Computed values

short-circuited thin-film capacitor of (001)-oriented P4mm PbTiO3 contacted by the RuO2 planes of two SrRuO3(001) electrodes, 17 cation planes thick, ending in PbO, cubic perovskite SrRuO3 strained to fit the film, abrupt single-domain model, with Sr in place of all the outermost cations at its top interface, polarized away from the top interface, at the interface that the polarization points away from
functional: r2SCAN+rVV10
remark: not checked against measurements
areal density of contacts from the film's O to the electrode's Ru: 6.6 per nm²
shortest length of contacts from the film's O to the electrode's Ru: 1.92 Å
mean length of contacts from the film's O to the electrode's Ru: 1.92 Å
areal density of contacts from the film's Sr to the electrode's O: 26.6 per nm²
shortest length of contacts from the film's Sr to the electrode's O: 2.95 Å
mean length of contacts from the film's Sr to the electrode's O: 2.95 Å

amorphous Si3N4 surface with 4.3 NH2 nm⁻² and 4.3 NH nm⁻², reaction N-H* + Hf(NMe2)4 → N-Hf(NMe2)3* + HNMe2 (Hf(NMe2)4 = tetrakis(dimethylamido)hafnium) at a full inhibitor layer of dichlorodimethylsilane (bound by SiMe2Cl2 + H* → SiC2H6Cl* + HCl; 2.6 per nm²), A = 1.16 nm², P = 10 Pa
functional: transition-state theory on optB88-vdW//r2SCAN+rVV10
remark: not checked against measurements; its edge-sharing tetrahedra may be unusually reactive; one patch of a glass that a learned potential made; the slab has a lower form; with estimated vibrations
Arrhenius activation energy of the reaction from the adsorbed state (250 °C): 1.82 eV
log10 of the rate constant of the reaction from the adsorbed state in s⁻¹ (250 °C): -8.9
log10 of the reaction probability per collision (250 °C): -19.5

SiH2(NEt2)2 adsorbed on fluorinated α-Al2O3(0001), with 15.3 bridging F per nm², 0.73 intact molecules per nm²
functional: r2SCAN+rVV10
remark: not checked against measurements
adsorption energy (negative if bound): -0.55 eV

amorphous form of AlOF, reaction Al(NMe2)2* + F* + HNMe2(g) → Al(NMe2)3* + HF(g) at a top Al atom (originally bonded to 4 F and 2 O), reconstructed surface, 1.39 nm² cell
functional: HSE06-D3(BJ)//r2SCAN+rVV10
remark: not checked against measurements; a state may be metastable; one site of one small amorphous model
reaction energy of the ligand's uptake: 2.98 eV

otherwise H-covered Si(001)-2×1 with unrebonded SB steps, reaction GeH3* + H* → GeH2* + H2(g) (elimination from an adsorbed fragment; the group's H leaves with the other site's H) at two neighbouring atoms of a step's edge (Si-GeH3 and Si-H), 4.73 nm² cell
functional: r2SCAN+rVV10
remark: not checked against measurements
activation barrier: 2.29 eV
reverse barrier (from an intermediate): 0.19 eV

SiH3Br* dissociation to SiH2Br* + H* over the hexagonal MoSi2(10-11) surface with Si termination
functional: rev-vdW-DF2
remark: not checked against measurements
reaction energy (each species adsorbed separately): -0.85 eV

the aqueous oxidation of the Si-H bond of Si(GeH3)2(SiH3)-H (a cluster model of SiGe) by H2O2, 3 further explicit waters, etchant at 1 mol/L, multistep oxidation
functional: PBE0-D3(BJ)/SMD//B3LYP-D4
remark: this method missed its lab check
Gibbs energy of the reactant complex relative to the separated reactants (25 °C): 29.2 kJ/mol
Gibbs energy of the intermediate relative to the separated reactants (adduct, 25 °C): 101.6 kJ/mol
Gibbs energy of the second transition state relative to the separated reactants (H-O forms, Si-H breaks and O-O breaks, 25 °C): 130.5 kJ/mol
Gibbs energy of the product complex relative to the separated reactants (25 °C): -381.8 kJ/mol

reaction Ru(Me-amd)* + H* → Ru* + HMe-amd* on Al-terminated RuAl(100), HMe-amd: N,N'-dimethylacetamidine, Me-amd: N,N'-dimethylacetamidinate
functional: r2SCAN+rVV10//rev-vdW-DF2
remark: the same calculation in rev-vdW-DF2 missed its lab check; the saddle is only one stage's, and another may be higher; a lower path, on which other bonds change too, may exist; DFT didn't follow the whole path
activation barrier from the separately adsorbed reactants: 1.35 eV

unimolecular decomposition of C2F5CH2OH(g) to CF3CF2CH2O(g) and H(g), parent molecule: 2,2,3,3,3-pentafluoro-1-propanol
functional: r2SCAN-D4//ωB97X-D3(BJ)
remark: not checked against measurements
bond dissociation energy at 0 K: 4.27 eV

decomposition of surface-bound SiHCl3 to surface-bound SiHCl2 and chlorine adatom on Ir(111)
functional: harmonic transition-state theory on RPBE//rev-vdW-DF2
remark: it probably has a faster way to split; the saddle is mainly another motion than the bond's breaking
log10 of the backward rate constant in s⁻¹ (300 °C, per site at unit coverages): -3.1
log10 of the reaction probability per collision from the gas (300 °C): -16.4

clean CoSi2(111) surface with Si–Co–Si trilayer termination, Cl atom (in BCl2; bonded to B, and to Si of the surface) of reacted BCl3 (split into BCl2 (on Co and Si) and Cl (on Co and Si)), surface concentration Γ = 0.91 nm⁻²
functional: PBEsol ΔSCF on r2SCAN+rVV10 geometries
remark: its lab check passed, but had no case like this; other products may be lower
core-level Cl 2p3/2 binding energy (from the Fermi level, calibrated to one measured line): 199.28 eV

*HN(CH3)2 → *N(CH3)2 + *H on Mo5Si3(110) (Si-terminated)
functional: r2SCAN+rVV10//rev-vdW-DF2
remark: the same calculation in rev-vdW-DF2 missed its lab check
activation barrier from the adsorbed reactant: 0.86 eV
energy of the transition state relative to the gas-phase reactant: -0.32 eV

amorphous In-Ga-Zn-O (In:Ga:Zn = 4:1:1), O atom (bonded to 1 In, 2 Ga and 1 Zn; 3.03 Å from the defect) at an O vacancy (charge +2; the missing O was bonded to 1 In, 1 Ga and 2 Zn; nearest metals In at 2.3 Å, Zn at 2.4 Å, Zn at 2.5 Å, Ga at 3.1 Å and Zn at 3.2 Å)
functional: r²SCAN
remark: such values missed their lab check; a learned potential made the glass; includes a lasting rearrangement of the glass
quadrupole coupling C_Q of ¹⁷O: 4.28 MHz
field-gradient asymmetry η: 0.11

HCl/anatase-TiO2(101) (coverage 2.6 nm⁻², clean starting surface), 1.16 nm² surface cell
functional: r2SCAN+rVV10
mean Bader charge before the modification (surface Ti bonded to 1 Cl of the added atoms): 2.29 e
mean Bader charge after the modification (surface Ti bonded to 1 Cl of the added atoms): 2.34 e
mean length of the intact back bonds to O before the modification (surface Ti bonded to 1 Cl of the added atoms): 1.912 Å
mean length of the intact back bonds to O after the modification (surface Ti bonded to 1 Cl of the added atoms): 1.968 Å

pseudomorphic Pt/ML-MoS2, where ML denotes a single layer of MoS2
functional: r2SCAN+rVV10
biaxial misfit strain (positive if stretched) (against its own fcc (111)): 14.3 %

formation of Ti(NH)* and CH3CH(CH3)O* from Ti(CH3CH(CH3)O)(NH)* on TiN(100) terminated by both N and Ti atoms
functional: r2SCAN+rVV10//rev-vdW-DF2
remark: this method puts whole depositions too far uphill
reaction energy (each species adsorbed separately): 1.70 eV